Zn2SnO4 (P4122) with Cl on 6.25% of the O sites (3.1×10²¹ cm⁻³), periodic array of neutral dopants, site beside 3 Zn and 1 Sn, at the undoped r2SCAN lattice, no spin-orbit coupling / LAK on r²SCAN geometries (remark: not checked against measurements) / shift on doping of the fourth-lowest level into which the valence band edge splits 0.051 eV / spectral weight of the fourth-lowest level into which the valence band edge splits 30 %
amorphous ternary oxide containing indium and zinc in a mole ratio of 2 to 1, O atom (neighbours Zn at 1.92 Å (which has 4 O), In at 2.03 Å (3 O), In at 2.18 Å (5 O); 3.89 Å from the defect) at an O vacancy holding one H (charge 0; as H on metal; the missing O was bonded to 3 In; nearest metals In at 1.8 Å, In at 2.3 Å, In at 2.3 Å, Zn at 3.1 Å and In at 3.5 Å) / r2SCAN meta-GGA (remark: a learned potential made the glass; it may ionize in a larger cell; this form is never the stable one in HSE06) / spin-up minus spin-down s-electron count in the atomic PAW sphere 0.003 electrons / atomic p spin population (PAW sphere) 0.050 electrons
wurtzite GaN, zinc-on-gallium substitution complexed with a calcium-on-gallium substitution (ZnGa–CaGa), energetically preferred configuration in each charge state / HSE06 hybrid DFT (remark: not checked against measurements) / relaxation volume ΔV_rel of the -1 charge state, Fermi energy at the valence band edge 12.6 Å^3 / relaxation volume (charge state -1, electron reservoir at the CBM) 6.5 Å^3 / slope of defect formation energy vs. (001) biaxial tensile strain, charge state -1, Fermi level at VBM -270 meV/% / dE_f/dε for uniaxial stress ∥ [100] (ε > 0 in tension, q = -1, EF = E_VBM, min. over orientations) -92 meV/% / formation energy change per unit tensile strain under [100] uniaxial stress, highest value over orientations, q = -1, EF at the valence band maximum -91 meV/%
W-on-In substitutional defect near the amorphous HfO2/amorphous In3GaZn2O8 heterointerface, z = 0.7 Å into a-In3GaZn2O8 (z = 0 at interface 2), bonding neighbors: 6 O / r2SCAN meta-GGA (remark: one site in one model; includes a wider rearrangement of the stack; not converged with the cell's size) / effective correlation energy U_eff at charge state +2 -1.53 eV
bare Ru(0001), band of the symmetric Ru-N stretch of N bonded to two C and two Ru (mixed with the Ru-C stretch of CH2 bonded to N and Ru; one mode per cell) at the reacting site after the step NMe2* → MeN=CH2* + H* (earlier: NMe2 is adsorbed alone), 1.0 nm² cell / r²SCAN+rVV10 (remark: the product may have lower forms) / average bond length for the stretching mode 2.098 angstrom / longitudinal interatomic force constant (Cartesian IFC) of the bond 7.0 eV/Å² / participation of the named motion in the band 34 %
fluorinated α-Al2O3(0001) with 15.3×10¹⁴ F/cm², ligand transfer F* + Al(CH3)3 → CH3* + AlF(CH3)2, which hands CH3 to a top Al atom (originally bonded to 3 O and 3 F; already with 1 CH3 in place of as many F), surface area of 1.37 nm² per cell / rev-vdW-DF2//r²SCAN+rVV10 (remark: r2SCAN+rVV10 missed its lab check on barriers; a surface atom is also pulled from its site; other bonds change too) / Ea from the adsorbed state 2.03 eV / ETS − E_separated reactants 1.65 eV / reverse activation barrier relative to the adsorbed products 1.45 eV
V_O defect in amorphous In-Ti oxide, In/Ti = 5/1, O coordination 3 In + 1 Ti, mean of 4 sites, Fermi level at EC, versus ½O2 / HSE06 hybrid DFT (remark: a learned potential made the glass; not checked against measurements; single trapped electrons weren't searched, and may be lower in hybrids; some of its traps are shallow in r2SCAN, and may ionise in a larger cell) / charged-state formation energy (q = 0) 3.77 eV
CoSi2 (space group Fm-3m, cubic), unsupported Ø 1.94 nm nanowire with [110] axial orientation, made, 89 atoms per unit cell, composition Co30Si59, T = 300 K, transport along the wire axis / PBEsol on rescaled r²SCAN geometries (remark: not checked against measurements) / ballistic conductance Gb 23.0 G₀ / ballistic conductance per unit cross-sectional area 0.603 ×10¹⁵ S/m² / ratio of ballistic conductance per cross-sectional area to that of the bulk 0.750 / (σ/τ)/(σ/τ)_bulk at equal constant τ 0.373
Si0.5Ge0.5(100)-(2×1), with one F on each dimer atom, etch step H(g) → H (on the site's neighbour Ge), with the surface's Ge-Ge parted (the first reaction of H• near the Si-Ge back bond of (*Ge)(*GeF)(*Si)SiF), near the site: one Ge that starts bonded to Si at 2.39, Ge at 2.44, Ge at 2.44 and Ge at 2.45 Å, 1.22 nm² cell / r²SCAN+rVV10 (remark: one random arrangement of the alloy) / vibrational zero-point correction to the product energy with respect to the infinitely separated reactants 0.18 eV
cubic CaF2, fluorine vacancy defect complexed with an oxygen-on-fluorine substitution (VF–OF), +1 charge state, C_2v configuration / RPBE at r²SCAN's lattice / average distance between the defect O atom and 2 neighboring Ca atoms 2.286 angstrom
layered hexagonal ZnO alloyed with Cd (8.33% of the cation sublattice), flat layers imposed, epitaxially strained to the (0001) plane of the wurtzite phase at 0% biaxial strain, single Zn44Cd4O48 SQS / r2SCAN meta-GGA (remark: not checked against measurements) / unit-cell edge length a 3.267 angstrom / lattice parameter c 4.923 angstrom
ZB ZnO containing 25% lithium and 25% gallium (cation basis), fully relaxed, single Zn24Li12Ga12O48 SQS / r²SCAN+rVV10 / mean atomic charge of Zn from Bader analysis 1.27 e / mean atomic charge of Ga from Bader analysis 1.90 e / mean atomic charge of Li from Bader analysis 0.89 e / mean atomic charge of O from Bader analysis -1.33 e
ordered Hf0.5Zr0.5O2 (space group Pc, monoclinic), antimony-on-hafnium substitution (SbHf), spin-polarized, total moment 1 μB at charge state 0 and 0 μB at charge state -1 / DD-r²SCAN + one-dimensional multiphonon theory with HSE06 coupling (remark: one charge is never the lowest (negative U); such values missed their lab check badly, and real capture can be far faster) / electron capture cross section by direct multiphonon emission at 300 K for the defect in charge state 0 3.4e-22 cm²
rearranged bare β-Si3N4(0001) after HF adsorption to a coverage of 9.3 nm⁻², surface area of 1.50 nm² per cell / r²SCAN+rVV10 (remark: a rebuilt layer, which a real surface needn't reach) / mean Bader charge of added F bonded to 1 Si -0.88 e / r(F-Si), average bond length for added F atoms bonded to 1 Si 1.593 angstrom
zinc-blende InP (space group F-43m, cubic), bismuth-on-indium substitution (BiIn), spin-polarized, total moment 0 μB at charge state +2 and 1 μB at charge state +1 / r²SCAN + one-dimensional multiphonon theory with HSE06 coupling (remark: other routes probably dominate; such values missed their lab check badly, and real capture can be far faster) / direct nonradiative multiphonon hole capture cross section at T = 300 K, initial charge state +1 4.2e-20 cm²
Pb2ZrTiO6 (space group R3m), Ir on Ti's site / HSE06 hybrid DFT (remark: spin-orbit coupling matters here, and is left out; less sure for a partly filled d or f shell; a charge may not be stable; the host's gap is unsure) / charge-state transition level (3+/2+) referenced to the VBM 0.00 eV / charge-state transition level (3+/2+) under the CBM 3.92 eV
H_i point defect near the interface of a-La2O3 on a-SiO2, on the a-SiO2 side, 3.5 Å from interface 2, bonds: 1 O at charge +1, 1 Si at charge -1 / r2SCAN meta-GGA (remark: one site in one model; shallow levels aren't counted; includes a wider rearrangement of the stack; its depth differs with its charge) / stable charge state q at EF = EV (amorphous La2O3) 1 e / charge state of lowest formation energy at the conduction band minimum of amorphous La2O3 -1 e
hydroxylated wurtzite ZnO(0001), with 5.6 bridging OH per nm², reaction O-H* + Ti(OiPr)4 → O-Ti(OiPr)3* + iPrOH (first ligand exchange), 1.08 nm² cell / r²SCAN+rVV10 (remark: the polar slab has an unscreened field) / ZPE shift of the initial-state adsorption energy (before reaction) 0.01 eV / change in zero-point energy from the separated reactants to the separated products 0.06 eV
a-SiO2 on a-InGaZnO4, O atom (bonded to 1 Si at 1.63 Å and 2 In at 2.10 to 2.47 Å; 2.9 Å from the defect's centre; 1.5 Å into the amorphous InGaZnO4 from the interface) at an O vacancy with added N (charge 0; spin moment 1 μB; 1.3 Å into the amorphous InGaZnO4 from the interface) in a stack / HSE06 hybrid DFT (remark: one small model of the interface) / ground-state intrinsic atomic orbital (IAO) charge on the oxygen atom -0.92 e
N,F-codoped polar orthorhombic HfO2 (Pca2_1) with N on 1.56% and F on 1.56% of the anion sites, uniform switching with interconversion of polar and spacer layers, Hf32O62NF supercell, no external stress / DFT (PBEsol) (remark: not checked against measurements; another path to the same state is lower) / polarisation switching barrier 99.9 meV per formula unit
OH/H-terminated Si(100)-(2×1) (one of each per dimer, all OH on the same side of the dimer row), O atom (in C4H12O4Ti; bonded to C and Ti; one of 2 alike) of reacted Ti(OMe)4 (turned into C4H13O5Ti (with OH from the slab, on Si)), at a coverage of 0.85/nm² / PBEsol ΔSCF on r²SCAN+rVV10 geometries (remark: its lab check passed, but had no case like this; the surface is metastable, as it has a lower form; other products may be lower) / O 1s binding energy (referenced to the vacuum level of the adsorbate-free surface, calibrated to one measured line) 536.30 eV
elementary step *SiH2OCH(CH3)2 → *SiHOCH(CH3)2 + *H on the Si/Ti-terminated (131) facet of TiSi2 (C54 structure, a < b < c) / optB88-vdW//rev-vdW-DF2 (remark: not checked against measurements) / ΔE_rxn (species adsorbed separately) 0.10 eV
α-cristobalite SiO2(101) with OSiMe3 and OH coverages of 2.4 and 2.4 nm⁻², C atom (in a molecule with no bond to the surface; bonded to 3 H and O; one of 3 alike) of intact adsorbed Si(nPr)(OMe)3, at a coverage of 0.61/nm² / HSE06 ΔSCF on r²SCAN+rVV10 geometries (remark: not checked against measurements; one of several forms of this termination) / core-level C 1s binding-energy shift (relative to C bonded to 3 H and O in gaseous Si(nPr)(OMe)3, a mean over 3 such atoms) -0.93 eV
antiparallel homobilayer of CdI2 in which the upper layer is offset from AbC CbA stacking by 5/12 of the long diagonal of the unit cell, sites lettered from the bottom, anions in capitals, AbC AcB is at 1/3 / r²SCAN+rVV10 (remark: not checked against measurements) / energy referenced to the AbC AcB stacking order 9.09 meV per unit cell / spacing of the atomic planes bounding the van der Waals gap 3.570 angstrom / change in electrostatic potential from the bottom vacuum to the top vacuum 1.9 mV